SevenNet-0 (machine-learned potential) run on B4AlNSb4 [R3m] finished: cell volume per atom = 16.9 Å³/atom
PBE run on Ag2CdSiSe4 [Ama2] finished: cell volume per atom = 27.3 Å³/atom